Calculated properties

Crystal, Space group, System, Theory, Aluminum displacement from the lattice site in the +1 charge state [Å]
Pb2ZrTiO6, "R3m, rhombohedral", titanium-site aluminum, DD-RSH-CAM, 0.15